At the ωB97M-V//PBE0-D3(BJ) level, the gas-phase reaction Lu(NMe2)3 → LuH(NMe2)2 + MeN=CH2 (remark: not checked against measurements; the saddle lies below the separated products) shows a ΔH‡ (298 K), one step of 96.6 kJ mol⁻¹, a one-step free-energy barrier, ΔG‡, at T = 298 K and p = 1 bar of 96 kJ mol⁻¹, a one-step free-energy barrier, ΔG‡, at T = 500 K and p = 1 bar of 97 kJ mol⁻¹ and a one-step free-energy barrier, ΔG‡, at T = 700 K and p = 1 bar of 97 kJ mol⁻¹. At the DFT-r2SCAN level, P42/nmc ZrO₂ with 6.25 cation% Si layered plane by plane into adjacent cation planes normal to the polar phase's c-axis (supercell of Zr₃₀Si₂O₆₄, σij = 0 for all components) (remark: the same calculation in r2SCAN+rVV10 missed its lab check) shows a mean static relative permittivity at constant strain of 44.1, a lowest principal low-frequency permittivity at constant strain, electronic plus ionic of 20.4, a middle principal static relative permittivity at fixed strain of 48.3 and a largest principal static relative permittivity ε^S of 63.7. At the LAK on r2SCAN geometries level, a Ga atom (bonded to 5 O; to 6 O without the defect; 2.13 Å from the defect) at an O vacancy (charge +2; the missing O was bonded to 2 In and 1 Ga; nearest metals Ga at 2.1 Å, In at 2.5 Å, In at 2.5 Å, Ga at 2.6 Å and Ga at 3.3 Å) in InGaZnO₄ in the amorphous state (remark: such values missed their lab check; a learned potential made the glass) shows a C_Q (e²qQ/h) of ⁷¹Ga of 17.4 MHz. At the scalar-relativistic LDA level, a neutral C atom interacting with a neutral Cr atom in vacuum (pair energy minus the sum of the isolated-atom energies, lowest state found) (remark: not checked against measurements) shows an E_int at R = 0.1 Å of 10402.5 eV, an E_int at R = 0.125 Å of 7275.9 eV, an E_int at R = 0.15 Å of 5332.3 eV, an E_int at R = 0.2 Å of 3091.8 eV, an E_int at R = 0.25 Å of 1915.0 eV and an E_int at R = 0.3 Å of 1254.5 eV. According to r2SCAN+rVV10, the reaction N-H* + ZrCp(NMe2)3 → N-Zr(C5H5)(NMe2)2* + HNMe2 (first ligand exchange) on β-Si₃N₄(0001) surface with 6.0 NH₂/nm² and 6.0 NH/nm² (periodic surface cell, 1.50 nm²) (remark: this method missed its lab check on barriers) has an activation energy with respect to the adsorbed reactant of 1.08 eV, a relative energy of the transition state (zero = separated reactants) of 0.15 eV and an Ea,rev (from adsorbed products) of 0.28 eV. At the PBEsol on HSE06 geometries level, Cr replacing Si (Cr_Si) in 4H-carborundum (space group P6₃mc) (4H polytype, charge 0, spin 1, on the quasi-cubic site of Si, about C3v symmetry, nucleus: Si with 4 C at 1.88 to 1.89 Å, 3.07 Å from the atom with the most spin, mean of 9 alike) shows a Voronoi atomic spin population ρ of 0.011 electrons. At the DFT-r2SCAN level, SrMg2Pd (space group Cmcm) (r2SCAN structure, axes a < c < b) shows a ρ₀λ product along a (constant mean free path approximation) of 15.1 ×10⁻¹⁶ Ω m², a ρ₀λ product along b (constant mean free path approximation) of 25.6 ×10⁻¹⁶ Ω m², a ρ₀λ product along c (constant mean free path approximation) of 11.7 ×10⁻¹⁶ Ω m² and a resistivity × mean free path (constant MFP, based on direction-averaged conductivity) of 15.7 ×10⁻¹⁶ Ω m². At the PBE0-D3(BJ)//ωB97X-D3(BJ) level, the gas-phase ion-pair formation e⁻ + Mo(SiMe3)F5 → Mo(SiMe3)F4⁺ (rearranged) + F⁻ + e⁻ (remark: not checked against measurements; the neutral has a lower form) shows a thermochemical threshold at 0 K of 7.16 eV. At the HSE06 on r2SCAN geometries level, an O atom (bonded to 3 In and 1 Zn; 3.42 Å from the defect) at interstitial H (charge -1; as a hydroxyl; nearest metals Zn at 2.4 Å, Zn at 2.5 Å, In at 2.5 Å, In at 2.6 Å and In at 2.7 Å) in amorphous oxide of In and Zn in the atomic ratio 1:1 (remark: such values missed their lab check; a learned potential made the glass; it may ionize in a larger cell; metals trap two of the electrons, and in HSE06 such forms are almost never as stable as charge +1; includes a lasting rearrangement of the glass) shows a C_Q(¹⁷O) of 3.62 MHz. According to collision theory for hard spheres 5 Å across, the gas-phase protolysis Al(N(CH3)2)3 + HCOOH → Al(N(CH3)2)2(HCOO) + HN(CH3)2 (remark: not checked against measurements; no saddle was found, and the real rate may be far lower) has a base-10 logarithm of an upper limit to the limiting high-pressure rate constant k∞ in cm³ molecule⁻¹ s⁻¹ at 100 °C of -9.4, a base-10 logarithm of an upper limit to the limiting high-pressure rate constant k∞ in cm³ molecule⁻¹ s⁻¹ at 200 °C of -9.4, a base-10 logarithm of an upper limit to the limiting high-pressure rate constant k∞ in cm³ molecule⁻¹ s⁻¹ at 300 °C of -9.3 and a base-10 logarithm of an upper limit to the limiting high-pressure rate constant k∞ in cm³ molecule⁻¹ s⁻¹ at 400 °C of -9.3. According to r2SCAN+rVV10, HF/GaN(101̄0) (2.0 molecules nm⁻² adsorbed on the clean surface) (0.99 nm^2 surface supercell) (remark: from a provisional projection) has an ICOHP(H-N), mean for added H bonded to 1 N of -8.70 eV and an ICOBI bond index of the H–N bonds, averaged over added H with N coordination number 1 of 0.84. According to scalar-relativistic r2SCAN, an isolated pair of neutral Ti and Pd atoms (lowest electronic state found, spin-unrestricted) (remark: spin-contaminated, so the true ground state's may differ) has a number of spin-up minus spin-down electrons with the atoms 0.6 Å apart of 2.